crystal	symmetry	system	functional	density of states within about 0.2 eV of the Fermi energy [states/eV per atom]
NbPdTe2	P21/c	sheet, 1 layer	r²SCAN+D3(BJ)	0.453
Au₅AgZn₄	P4/mmm, #123	(110) surface plane, 6.4 Å thick	DFT-HSE06	0.250